SevenNet-0 (machine-learned potential) gives CsSnClI2 (Pmmm) (biaxially strained by +1% in the (001) plane, cell otherwise fixed) a strain energy of 0.888 meV per atom and a mean in-plane stress σ∥ (positive = tensile) of 0.312 GPa.

vdW-DF-C09 gives ordered CdS0.75Te0.25 (P3m1) ((0001)-plane biaxial strain: -1.2%) a strain energy of 2.059 meV per atom and a mean in-plane stress σ∥ (positive = tensile) of -1.033 GPa.

MACE-MPA-0 (machine-learned potential) gives MnFe2Ga (I4/mmm) ((001)-plane biaxial strain: +0.75%) a strain energy of 0.316 meV per atom and a mean in-plane stress σ∥ (positive = tensile) of 0.594 GPa.

PBEsol gives AgCoO2 (R-3m) (+0.75% [0001] uniaxial strain) a strain energy of 0.549 meV per atom and a uniaxial tensile stress (negative in compression) of 2.204 GPa.

PBE+D3(BJ) gives In5Sb4Bi (R3m) (+0.8% biaxial strain in the (0001) plane) a strain energy of 1.433 meV per atom and a mean in-plane stress σ∥ (positive = tensile) of 0.648 GPa.

PET-OMat-S (machine-learned potential) gives WTi3Si3Ge (Pm) (+2.4% biaxial strain in the (001) plane, other dimensions held) a strain energy of 15.63 meV per atom and a mean in-plane stress σ∥ (positive = tensile) of 6.360 GPa.

MACE-MPA-0+D3(BJ) (machine-learned potential) predicts that Ga3Al3As5Sb (Cm) ((001)-plane biaxial strain: +2%) has a strain energy of 8.609 meV per atom and a mean in-plane stress σ∥ (positive = tensile) of 2.816 GPa.

GFN1-xTB (tight binding) gives 2H-SiC (biaxially strained by +1% in the (0001) plane, cell otherwise fixed) a strain energy of 3.575 meV per atom and a mean in-plane stress σ∥ (positive = tensile) of 4.958 GPa.

Stillinger-Weber (force field) predicts that a two-dimensional crystal of ordered Mo0.5W0.5S2 (uniaxial strain of +4.5% in the sheet plane, transverse to the shortest primitive vector, no Poisson relaxation) has a strain energy of 19.32 meV per atom and a uniaxial stress (tension positive) of 4.683 N/m.

PET-OMAD-S (machine-learned potential) predicts that HfZrSi2O8 (I-4m2) ((001)-plane biaxial strain: -4.5%) has a strain energy of 58.77 meV per atom and a mean in-plane stress σ∥ (positive = tensile) of -20.82 GPa.

r2SCAN predicts that ordered Ge0.5Si0.5O2 (Cmmm) ((001)-plane biaxial strain: -0.8%) has a strain energy of 2.168 meV per atom and a mean in-plane stress σ∥ (positive = tensile) of -4.278 GPa.

PET-MAD-S 1.6 (machine-learned potential) gives YScIn2N4 (Pmmm) (+3% [001] uniaxial strain) a strain energy of 10.80 meV per atom and a uniaxial tensile stress (negative in compression) of 8.812 GPa.

CHGNet 0.3.0 (machine-learned potential) predicts that SrCeO3 (P3m1) (biaxially strained by +2.4% in the (0001) plane, cell otherwise fixed) has a strain energy of 15.10 meV per atom and a mean in-plane stress σ∥ (positive = tensile) of 5.779 GPa.

r²SCAN+rVV10 predicts that Th2N2BrCl (P21/m) (+3% biaxial strain in the (001) plane) has a strain energy of 15.17 meV per atom and a mean in-plane stress σ∥ (positive = tensile) of 3.809 GPa.

PBEsol gives InPS4 (I-4) ((100)-plane biaxial strain: -0.75%) a strain energy of 0.386 meV per atom and a mean in-plane stress σ∥ (positive = tensile) of -0.347 GPa.

MACE-MPA-0 (machine-learned potential) gives rock-salt SnSb (-1% [111] uniaxial strain) a strain energy of 0.293 meV per atom and a uniaxial tensile stress (negative in compression) of -0.315 GPa.

PET-OMAD-S (machine-learned potential) gives WTiO4 (Pmmm) (biaxially strained by +3% in the (100) plane, cell otherwise fixed) a strain energy of 30.64 meV per atom and a mean in-plane stress σ∥ (positive = tensile) of 14.02 GPa.

PET-OMat-S (machine-learned potential) gives ZnSiO3 (C2/m) (-2.25% uniaxial strain along [010]) a strain energy of 4.849 meV per atom and a uniaxial tensile stress (negative in compression) of -7.096 GPa.

PET-MAD-S 1.6 (machine-learned potential) predicts that KHg2 (Imma) (uniaxial [100] strain of +2.4%, laterally clamped) has a strain energy of 1.673 meV per atom and a uniaxial tensile stress (negative in compression) of 0.693 GPa.

PBEsol+D4 predicts that tetragonal SrC2 (+3% [110] uniaxial strain) has a strain energy of 4.698 meV per atom and a uniaxial tensile stress (negative in compression) of 2.604 GPa.

PBEsol predicts that ordered W0.5Mo0.5 (Cmme) ((100)-plane biaxial strain: +1%) (remark: doubtful) has a strain energy of 4.663 meV per atom.

r2SCAN gives ordered Sn0.5Si0.5O2 (Pc) ((001)-plane biaxial strain: -1%) a strain energy of 1.176 meV per atom and a mean in-plane stress σ∥ (positive = tensile) of -0.758 GPa.

SevenNet-l3i5 (machine-learned potential) predicts that ZrTiN2 (P4/mmm) (+0.5% biaxial strain in the (110) plane) has a strain energy of 0.996 meV per atom and a mean in-plane stress σ∥ (positive = tensile) of 2.844 GPa.

GFN1-xTB (tight binding) predicts that ordered Si0.5Ge0.5 (R-3m) ((10-10)-plane biaxial strain: +2%) has a strain energy of 8.268 meV per atom and a mean in-plane stress σ∥ (positive = tensile) of 2.777 GPa.

PET-OMAD-S (machine-learned potential) gives Na2SiO3 (Cmc21) (+2% biaxial strain in the (010) plane, other dimensions held) a strain energy of 4.562 meV per atom and a mean in-plane stress σ∥ (positive = tensile) of 2.676 GPa.

PBEsol predicts that Ga5Al5C6N2 (P3m1) (+1.8% [11-20]/[1-100] shear strain) has a strain energy of 1.300 meV per atom and a shear stress component of 1.966 GPa.

GFN1-xTB (tight binding) predicts that ordered PbSe0.25Te0.75 (R-3m) ((0001)-plane biaxial strain: -2.4%) has a strain energy of 8.109 meV per atom and a mean in-plane stress σ∥ (positive = tensile) of -1.734 GPa.

PBEsol predicts that wurtzite GaN (uniaxial [1-100] strain of +2.4%, laterally clamped) has a strain energy of 6.564 meV per atom and a uniaxial tensile stress (negative in compression) of 7.889 GPa.

MACE-MPA-0 (machine-learned potential) predicts that Ga5Al3P4As4 (R3m) ((10-10)-plane biaxial strain: -1%) has a strain energy of 2.062 meV per atom and a mean in-plane stress σ∥ (positive = tensile) of -1.501 GPa.

CHGNet 0.3.0 (machine-learned potential) predicts that ScGaO3 (Cm) ((010)-plane biaxial strain: -1.6%) has a strain energy of 4.314 meV per atom and a mean in-plane stress σ∥ (positive = tensile) of -3.877 GPa.

PET-OMat-S (machine-learned potential) gives FeGeSi (Cmmm) (biaxially strained by -3% in the (001) plane, cell otherwise fixed) a strain energy of 30.67 meV per atom and a mean in-plane stress σ∥ (positive = tensile) of -13.14 GPa.

SevenNet-l3i5 (machine-learned potential) predicts that AlScTa2O8 (P2) (uniaxial [001] strain of +3%, laterally clamped) has a strain energy of 10.05 meV per atom and a uniaxial tensile stress (negative in compression) of 9.466 GPa.